{"formula": "PtAgF6", "sg": "R-3, rhombohedral", "case": "under 4 GPa pressure", "xc": "r²SCAN", "average DOS within approximately ±0.2 eV of the Fermi level [states/eV per atom]": 0.969}
{"formula": "Ir5Co", "sg": "Cmmm, orthorhombic", "xc": "SevenNet-0 (machine-learned potential)", "B_0 [GPa]": 306}
{"formula": "Li2WF6", "sg": "P312, trigonal", "xc": "GGA-PBEsol", "E_f [eV per atom]": -2.52}
{"formula": "Cu2Te2Se", "sg": "C2/m, monoclinic", "case": "at the lattice parameters of Ag2Te2Se", "xc": "HSE", "average DOS within approximately ±0.2 eV of the Fermi level [states/eV per atom]": 0.537}
{"formula": "MgAl2SnO6", "sg": "P-3m1, trigonal", "xc": "rev-vdW-DF2", "atomic volume [Å3/atom]": 11.3}
{"formula": "K7Au5Sb4O16", "sg": "P2, monoclinic", "case": "at the lattice parameters of K7Ag5Sb4O16", "xc": "r²SCAN", "remark": "doubtful", "directionally averaged hole effective mass (harmonic mean) [m_e]": 2.436}
{"formula": "CuPbF6", "sg": "P-31c, trigonal", "xc": "PBEsol+DMFT", "highest long-lived on-site d-electron moment in the paramagnetic (PM) phase [Bohr magnetons]": 0.946, "largest instantaneous d-shell magnetic moment [Bohr magnetons]": 0.983}
{"formula": "Ta2FeIr2CoAl2", "sg": "P-4m2, tetragonal", "xc": "MACE-MPA-0 (machine-learned potential)", "remark": "doubtful: it relaxed to a cell whose proportions differ from the given one's by over 8%", "atomic volume [Å3/atom]": 14.2}
{"formula": "C26H8Cl2F14N2O4", "sg": "P-1, triclinic", "xc": "rVV10", "Voigt–Reuss–Hill shear modulus [GPa]": 4.18, "Young's modulus (Voigt–Reuss–Hill average) [GPa]": 11.39, "ν_H": 0.362}
{"formula": "ScAu2Zn", "sg": "Fm-3m", "xc": "HSE12s", "average DOS within approximately ±0.2 eV of the Fermi level [states/eV per atom]": 0.405, "average v_F [10⁵ m/s]": 9.094}
{"formula": "IrSn", "sg": "R-3m, rhombohedral", "xc": "LAK", "E_f [eV per atom]": 0.16}
{"formula": "Cu2ZnSi2", "sg": "C2/m, monoclinic", "case": "-1% biaxial strain parallel to (001)", "xc": "HSEsol", "remark": "doubtful", "E_strain [meV per atom]": 1.654}
{"formula": "W2Ru7Pt", "sg": "P3m1, trigonal", "xc": "HSE", "calculated bandgap energy [eV]": 0.00}
{"formula": "antifluorite Mg2Ge", "case": "+1% biaxial strain parallel to (111)", "xc": "r²SCAN", "atomic volume [Å3/atom]": 21.7}
{"formula": "Rb3K2LiAs2", "sg": "R-3m, rhombohedral", "case": "at the lattice parameters of Rb3K2LiSb2", "xc": "HSE", "calculated smallest direct gap [eV]": 0.763, "Voigt–Reuss–Hill shear modulus [GPa]": 4.41, "Young's modulus (Voigt–Reuss–Hill average) [GPa]": 11.02, "elastic stiffness constant C11 [GPa]": 16.75, "elastic stiffness constant C12 [GPa]": 6.58, "elastic stiffness constant C13 [GPa]": 2.23}
{"formula": "CdZn3S3Se", "sg": "Amm2, orthorhombic", "xc": "GGA-PBEsol", "directionally averaged hole effective mass (harmonic mean) [m_e]": 0.324}
{"formula": "TiVCr2N4", "sg": "Pmm2, orthorhombic", "case": "under 4.5 GPa pressure", "xc": "mBEEF", "remark": "doubtful", "net magnetization [μ_B/atom]": 0.38}
{"formula": "NiSe2", "sg": "R-3m, rhombohedral", "xc": "rVV10", "calculated bandgap energy [eV]": 0.00}
{"formula": "ZrTaTi2V2Ru2", "sg": "P-4m2, tetragonal", "xc": "r²SCAN", "atomic volume [Å3/atom]": 16.0}
{"formula": "Mn2CSb", "sg": "P6_3/mmc, hexagonal", "xc": "r2SCAN+SOC", "net magnetization [μ_B/atom]": 1.30}
{"formula": "SbAlI6", "sg": "C2/m, monoclinic", "xc": "PBEsol+D3", "remark": "doubtful: it includes the strain energy of another functional's geometry", "E_f [eV per atom]": -0.81}
{"formula": "MgHgGe2P4", "sg": "I-4, tetragonal", "xc": "HSE", "atomic volume [Å3/atom]": 22.1}
{"formula": "CeBiTe", "sg": "P4/nmm, tetragonal", "xc": "r²SCAN", "remark": "doubtful: the cells may be in different spin or electronic states, so their differences needn't come from the stated change", "average DOS within approximately ±0.2 eV of the Fermi level [states/eV per atom]": 2.145, "near-E_F spin polarization [%]": 89.27, "largest local spin magnetic moment μ_spin [Bohr magnetons]": 0.849}
{"formula": "Pd2CuSn", "sg": "P4/mmm, tetragonal", "case": "under 6 GPa pressure", "xc": "optB88-vdW", "lowest q = 0 optical phonon frequency ν_opt (minus sign if imaginary) [cm-1]": 89.12}
{"formula": "Mo4Au3O12", "sg": "Im-3, cubic", "xc": "PBEsol+DMFT", "calculated bandgap energy [eV]": 0.00}
{"formula": "ZrTiO4", "sg": "P-42_1m, tetragonal", "case": "under uniaxial strain of +2% in the [001] direction", "xc": "GGA-PBEsol", "mean transverse strain ε_trans [%]": -0.676}
{"formula": "Cs2NiBrCl5", "sg": "I4mm, tetragonal", "xc": "MS0", "remark": "doubtful: the cell may not be fully relaxed", "conduction-band effective mass [m_e]": 1.33}
{"formula": "Sc2MnNi", "sg": "P4/mmm, tetragonal", "xc": "GGA-PBEsol", "E_f [eV per atom]": -0.19}
{"formula": "C3H3BrN2Se3", "sg": "P2_1/m, monoclinic", "xc": "mBEEF", "remark": "doubtful: it includes the strain energy of another functional's geometry", "E_f [eV per atom]": 0.20}
{"formula": "MnFe3Ga4", "sg": "P4/mmm", "xc": "DFT-LDA", "average DOS within approximately ±0.2 eV of the Fermi level [states/eV per atom]": 0.968, "near-E_F spin polarization [%]": -59.16, "Voigt–Reuss–Hill shear modulus [GPa]": 94.56, "Young's modulus (Voigt–Reuss–Hill average) [GPa]": 246.2, "elastic stiffness constant C11 [GPa]": 284.0, "elastic stiffness constant C12 [GPa]": 166.3}
{"formula": "Sr2RuPdZn", "sg": "Imm2, orthorhombic", "xc": "SOGGA11", "E_f [eV per atom]": -0.10}
{"formula": "HfZrCo2Zn2", "sg": "Amm2, orthorhombic", "xc": "r²SCAN", "average DOS within approximately ±0.2 eV of the Fermi level [states/eV per atom]": 0.518}